Calculated properties

HSE06 on r²SCAN geometries gives a Zn atom (bonded to 4 O; 3.90 Å from the defect) at interstitial H (charge +1; as a hydroxyl; nearest metals In at 2.6 Å, In at 2.7 Å, Zn at 3.0 Å, Zn at 3.6 Å and Zn at 3.8 Å) in amorphous InGaZnO4 of low density (4.75 g/cm³) (remark: such values missed their lab check; a learned potential made the glass) a C_Q(⁶⁷Zn) of 24.3 MHz.